At the PBE0-D3(BJ) level, the gas-phase reaction Hdmap → CH3CHCHN(CH3)CH3 + H2O (Hdmap: 1-dimethylamino-2-propanol) (remark: the same calculation in ωB97M-V missed its lab check on main-group barriers) shows an enthalpy barrier at 298 K for one step of 272.9 kJ mol⁻¹ and a single-step activation entropy at 298 K and 1 bar of 10 J/(mol K). At the HSE06 on r²SCAN geometries level, an In atom (neighbours O at 2.07, 2.07, 2.20, 2.23, 2.35 and 2.38 Å; nearest metal Zn at 3.21 Å; 2.74 Å from the defect) at interstitial H (charge +1; as a hydroxyl; nearest metals In at 2.6 Å, Zn at 2.6 Å, In at 2.7 Å, In at 3.1 Å and In at 3.2 Å) in amorphous In-Zn oxide (In:Zn = 2:1) (remark: such values missed their lab check, which had only other elements; a learned potential made the glass; includes a lasting rearrangement of the glass) shows a C_Q(¹¹⁵In) of -334 MHz and a quadrupole asymmetry parameter η of 0.61. According to r2SCAN, V(O) in monoclinic HfO₂ (O site in a shell of 4 Hf, mean radius 2.20 Å, charge states +1 and 0 with net moments of 1 μB and 0 μB respectively, the +1 state being metastable) (remark: the host also self-traps holes; such energies were too low in their lab check) has a vertical emission energy for radiative capture of a hole by the defect in charge state 0 of 2.00 eV and an E_opt (vertical), hole photoionization to the valence band from charge +1 of 3.88 eV. At the optB88-vdW//rev-vdW-DF2 level, SiI3CH3 adsorbed on Si-terminated NbSi2(10-12) (remark: the same calculation in rev-vdW-DF2 missed its lab check on binding energies; an adsorbed state has a lower form, perhaps behind a barrier) shows a harmonic Gibbs free energy of adsorption at 10 Pa and 200 °C of 0.52 eV, a harmonic Gibbs free energy of adsorption at 10 Pa and 300 °C of 0.79 eV and a harmonic Gibbs free energy of adsorption at 10 Pa and 400 °C of 1.05 eV.